compound, space group, theory, volume [Å3/atom]
BiLa2Rh2, P6_3/mmc, DFT (r2SCAN), 27.6